Computed values

TbPO4 (I41/amd) by DFT (r2SCAN) (remark: 4f moments left out) => net moment 0.00 μB/atom
itsiite (Ba2CaSi4B2O14) by PBE0 => net moment 0.00 μB/atom